HSE06 predicts that the (111) surface of vacancy-ordered double perovskite Cs2TeBr6 in Fm-3m (6.3 Å film) has an electron affinity (EA) of 3.36 eV.